LaTiGe3 (P63/mmc); r2SCAN meta-GGA; resistivity ρ at 300 K 28.8 μΩ cm
KF3 (I4/mcm, #140); r2SCAN meta-GGA; optical dielectric constant 2.49
1T-NbTe2 (P-3m1); r2SCAN meta-GGA; ΔE_f -0.51 eV/atom
Nb2O3BrCl3 (Pna21, #33), treated as non-magnetic; r2SCAN meta-GGA; ΔE_f -2.11 eV/atom